compound  space group  system  expt.  theory  result
CsCl-type CsBr  Pm-3m  at 4 GPa  CsBr (Pm-3m) at ambient pressure: melting point = 636 °C (approximate)  DFT-r2SCAN  harmonic average of the effective mass of holes over crystal directions 0.941 m0; m.p. 1965 K
aluminium niobate  P21/c  at 6 GPa  -  DFT-PBEsol  harmonic average of the effective mass of holes over crystal directions 1.608 m0